Computed values

According to r²SCAN, Sr3Cu2TaO9 in P-3m1 has a density of electronic states at εF of 0.36 per eV per atom. At the r²SCAN level, LaNiIn in Pnma shows a density of electronic states at εF of 0.39 per eV per atom. According to r²SCAN, SrPd2Sn2 in C2/m has a density of electronic states at εF of 0.37 per eV per atom. According to r²SCAN, Sr3Pd4Ga2 in C2/m has a density of electronic states at εF of 0.47 per eV per atom. At the r²SCAN+rVV10 level, Ca2AuTe in Cmcm shows a density of electronic states at εF of 0.41 per eV per atom. At the r²SCAN level, SrFeAl9 in P6_3/mmc shows a density of electronic states at εF of 0.27 per eV per atom. According to r²SCAN, ZrTi5Co4 in P4/mmm has a density of electronic states at εF of 0.69 per eV per atom. According to r²SCAN, Ba2MgAu4Ga3 in P-4m2 has a density of electronic states at εF of 0.68 per eV per atom. At the r²SCAN+rVV10 level, Ca3AgBi3 in C2/m shows a density of electronic states at εF of 0.090 per eV per atom. According to r²SCAN, La3CoRu in P21/m has a density of electronic states at εF of 0.65 per eV per atom. According to r²SCAN, TiNiGa in P6_3/mmc has a density of electronic states at εF of 0.47 per eV per atom. According to r²SCAN, Y2ZrAg in P4/mmm has a density of electronic states at εF of 0.79 per eV per atom. According to r²SCAN, Hf4GaC2P in P-6m2 has a density of electronic states at εF of 0.31 per eV per atom. According to r²SCAN, LaPtGa3 in I-4m2 has a density of electronic states at εF of 0.40 per eV per atom. According to r²SCAN, Ni2Rh3 in C2/m has a density of electronic states at εF of 1.27 per eV per atom. According to r²SCAN+rVV10, Rb2MnSe3 in Cmcm has a density of electronic states at εF of 0.093 per eV per atom. According to r²SCAN, La2Ga2Ge in C2/m has a density of electronic states at εF of 0.55 per eV per atom. At the r²SCAN level, antiperovskite La3PbC shows a density of electronic states at εF of 0.49 per eV per atom. At the r²SCAN level, Mg2Pd5In in Pbam shows a density of electronic states at εF of 0.21 per eV per atom. According to r²SCAN, LaHfZrIr2 in I-4m2 has a density of electronic states at εF of 0.75 per eV per atom. At the r²SCAN+rVV10 level, La3Y4Te8 in C2/m shows a density of electronic states at εF of 0.50 per eV per atom. At the r²SCAN level, Nb11W5 in Pm-3m shows a density of electronic states at εF of 1.00 per eV per atom. According to r²SCAN, Ti3CAs in Cmcm has a density of electronic states at εF of 0.46 per eV per atom. At the r²SCAN+rVV10 level, Ba3PBr2 in Fddd shows a density of electronic states at εF of 0.37 per eV per atom.